the aqueous equilibrium [Ru(NH2OH)(H2O)5]²⁺ + NH2OH ⇌ [Ru(NH2OH)2(H2O)4]²⁺ + H2O (ligand, in any protonation state: hydroxylamine) was studied in PBE0-D3(BJ)/SMD//B3LYP-D4 with 12 explicit outer waters (remark: the same calculation in ωB97M-V/SMD missed its lab check; the method's mean absolute error on like measurements is 2.2 log units), where its log10 of the binding constant at 25 °C equals 9.0.

Within LDA, w-Al0.75Sc0.25N:La with La at 8.33% of cation sites ((0001) film, +2% biaxial strain, one Al32Sc12La4N48 SQS) (remark: the same calculation in r2SCAN+rVV10 missed its lab check) is found to have an electromechanical coupling kt² of 26.1 %.

the reactant complex of the gas-phase insertion MoOCl3 + SiCl2 → MoO(SiCl3)Cl2 (doublet) was studied in r²SCAN-D4//ωB97X-D3(BJ) (remark: not checked against measurements), where its enthalpy at 298 K relative to the separated reactants equals -71.6 kJ/mol.

Within HSE06, near-interfacial O_i defect in an a-Al2O3/a-InGaZn4O7 stack (within the a-Al2O3 film, 1.4 Å away from interface no. 2, (2 Al, 1 In)-coordinated at net charge +1, (2 Al, 1 In)-coordinated at net charge -2) (remark: one site in one model; a metastable level; the defect moves or rebonds away from this site; its depth differs with its charge; this method missed its lab check; includes rebonding) is found to have a vertical level above valence band of amorphous InGaZn4O7 (charge -1 to -2) of 3.38 eV, a relaxation energy after the vertical transition (charge -1 to -2) of 2.24 eV and a mass-weighted displacement ΔQ between the charge states (-1/-2) of 9.5 amu^½ Å.

Within r²SCAN+rVV10, Al/F co-substituted polar orthorhombic HfO2, Al at 6.25% of the cation sublattice and F at 3.12% of the anion sublattice (zero stress, one Hf30Al2O62F2 special quasirandom structure (SQS)) is found to have an effective coordination number of F of 2.3 and a mean bond length of F of 2.136 Å.

Within r²SCAN+rVV10//rev-vdW-DF2, the elementary step CH3NH2* + * → CH3* + NH2* on Si-terminated TaSi2(10-12) (remark: not checked against measurements) is found to have a reaction energy (each species adsorbed separately) of -1.46 eV.

Within HISS, H interstitial in amorphous Ga-Zn-O (Ga:Zn = 2:1) (mean over sites, Fermi level at the conduction band minimum, against ½H2) (remark: a learned potential made the glass; not checked against measurements) is found to have a formation energy (charge +1) of 0.29 eV, a formation energy (charge -1) of 0.00 eV and a formation energy (charge -1, counting only the hydride at -1) of 0.17 eV.

Within RPBE at r²SCAN's lattice, a H interstitial complexed with a Si-site vacancy in 4H-carborundum (4H polytype, charge -1, C3v symmetry, local vibrational mode: the 3rd highest of 3, mostly of atoms other than the defect's H, in a phonon gap) (remark: its lab check passed, but had no case like this; the ground state's spin is unsure) is found to have a harmonic wavenumber of 650 cm-1.

One Ar atom in glassy GeS2 (most favorable site in one cell, center to nearest glass atom 3.35 Å before insertion, shortest contact after insertion 3.40 Å for Ar–S) was studied in PBE0-D3(BJ) on r²SCAN+rVV10 geometries (remark: not checked against measurements; a learned potential made the glass), where its solution energy (from the free gas, negative if bound) equals -0.18 eV.

gaseous InMe(OtBu) (name: (tert-butoxo)(methyl)indium) was studied in binary-encounter-Bethe (BEB) theory on Hartree-Fock orbitals with an ωB97M-V threshold (remark: not checked against measurements), where its total electron-impact ionization cross section at 8 eV equals 0.109 Å², its total electron-impact ionization cross section at 10 eV equals 0.427 Å², its total electron-impact ionization cross section at 12 eV equals 0.978 Å², its total electron-impact ionization cross section at 15 eV equals 2.49 Å², its total electron-impact ionization cross section at 20 eV equals 6.57 Å² and its total electron-impact ionization cross section at 30 eV equals 12.5 Å².

A C interstitial in alpha-aluminium oxide (R-3c, No. 167) (charge state +4, free-carrier scattering neglected, directionally averaged) was studied in r²SCAN + T-matrix and Boltzmann transport (remark: this method missed its lab check on dopants that give free carriers; the defect's scattering is probably a little low), where its threshold defect concentration (lowering the lattice thermal conductivity at 300 K by 10%) equals 2.5e+19 cm⁻³ and its threshold defect concentration (lowering the lattice thermal conductivity at 300 K by 50%) equals 4.6e+20 cm⁻³.

an intermediate local minimum on the gas-phase silylation path from PtCl2(CO)2 + Si2H6 to Pt(SiH3)Cl(CO)2 + SiH3Cl (singlet, Pt–Cl not yet broken, Pt–Si already formed, no other reacting bond present) was studied in ωB97X-D3(BJ), where its Si-Cl distance (bond that the reaction forms) equals 3.16 Å and its Si-Cl Mayer bond order (bond that the reaction forms) equals 0.10.